First-principles data

When CsSrP (P4/nmm) is calculated with MACE-MPA-0 (machine-learned potential), the c44 is 6.65 GPa, the Hill-averaged Poisson ratio is 0.295, the vL (polycrystal) is 3.077 km/s, the transverse elastic wave velocity in the polycrystal is 1.658 km/s and the ΘD (elastic) is 163.7 K.
We ran MACE-MPA-0 (machine-learned potential) on rhombohedral InB6As3Sb4 (R3m, no. 160) and found that its c44 is 6.64 GPa and its Hill-averaged Poisson ratio is 0.359.
When tetragonal Ba4BiTe2Br (I4/mmm, no. 139) is calculated with PET-OMAD-S+D3(BJ) (machine-learned potential), the c44 is 8.13 GPa, the Hill-averaged Poisson ratio is 0.290, the vL (polycrystal) is 3.103 km/s, the transverse elastic wave velocity in the polycrystal is 1.686 km/s and the ΘD (elastic) is 164.0 K.
We ran MACE-MPA-0 (machine-learned potential) on tetragonal YMnRuGe2 (I-4m2, no. 119) and found that its c44 is 66.69 GPa, its Hill-averaged Poisson ratio is 0.311, its vL (polycrystal) is 5.128 km/s, its transverse elastic wave velocity in the polycrystal is 2.685 km/s and its ΘD (elastic) is 344.3 K.